Computed values

Sr₂Pt₃LiSn₄ (#115) / PET-OMat-S (machine-learned potential) / average volume per atom 23.9 Å³/atom
Sc₄Sb₂AsP (#164) / PBEsol / formation enthalpy -1.23 eV atom⁻¹
Ga7N2P3As2 (R3m) / r2SCAN / formation enthalpy -0.30 eV atom⁻¹
Co2PdFe4 (I4mm) / r2SCAN / DOS within ~0.2 eV of EF 0.512 states/eV per atom / spin polarization around the Fermi energy -52.79 % / maximum local spin moment 3.123 μ_B
Zn₃Hg₂S₄Te (#44), +1.6% biaxial strain in the (001) plane / PBEsol / DOS within ~0.2 eV of EF 0.038 states/eV per atom / elastic strain energy 2.179 meV/atom / direction-averaged in-plane stress σip (positive for tension) 0.984 GPa
Zr₄AsSe₅ (#12), -1.2% biaxial strain in the (001) plane / PBEsol / average volume per atom 22.4 Å³/atom
Mo₂NiPt (#25), at 6 GPa / PBEsol / DOS within ~0.2 eV of EF 0.782 states/eV per atom / mean Fermi velocity ⟨vF⟩ 3.411 10⁵ m/s
NbRu₂Cu (#123) / PBEsol / DOS within ~0.2 eV of EF 1.013 states/eV per atom / mean Fermi velocity ⟨vF⟩ 3.239 10⁵ m/s
La₃RuIn (#69) / PBEsol / average volume per atom 27.2 Å³/atom
Pb₄SnSe₂Te₃ (#160) / PBEsol (remark: doubtful: the gap is so narrow that the bands may be inverted) / hole effective mass (harmonic mean over directions) 0.110 m_0
LuSiNO₂ (#74) / WC (remark: doubtful: it includes the strain energy of another functional's geometry) / formation enthalpy -2.35 eV atom⁻¹
Ge₂Sn₂Se₃Te (#99) / HSE06 (remark: doubtful: it includes the strain energy of another functional's geometry) / formation enthalpy -0.23 eV atom⁻¹
MgZnHfO4 (Cm) / HSE06 / theoretical smallest valence-to-conduction band gap at the same k-point 4.915 eV / median photon energy hν for optical transitions 11.27 eV
W₃MoSi₂ (#42) / r2SCAN / average volume per atom 14.4 Å³/atom
Ta₂Cr₃ (#139) / r2SCAN / formation enthalpy 0.16 eV atom⁻¹
MgZn₅O₆ (#21), +1.6% biaxial strain in the (010) plane / r2SCAN / hole effective mass (harmonic mean over directions) 0.667 m_0 / elastic strain energy 1.840 meV/atom / direction-averaged in-plane stress σip (positive for tension) 1.573 GPa
CuAgN₂C₂O₂ (#2), P-1 order with 100% unlike pairs / r2SCAN+D3(BJ) / formation enthalpy 0.31 eV atom⁻¹
Mg4La4CdAg3In4 (P-43m) / HSE06 / theoretical E_gap 0.00 eV
Sc6PtTe2 (P-62m) / PBEsol / softest optical mode frequency at q = 0 (negative if unstable) 49.99 cm^-1
La₂PAs (#166) / PBEsol / DOS within ~0.4 eV of EF 0.220 states/eV per atom
LiTaO₂ (#194) / HSE06 / average volume per atom 9.4 Å³/atom
RbIn₂GaI₄ (#10) / r2SCAN / compression modulus 15 GPa
CuFe₂Se₄ (#12) / r2SCAN / DOS within ~0.2 eV of EF 0.605 states/eV per atom / spin polarization around the Fermi energy 23.16 % / maximum local spin moment 2.942 μ_B
Zn₃SeTe₂ (#21), +1.5% biaxial strain in the (001) plane / r2SCAN / average volume per atom 24.6 Å³/atom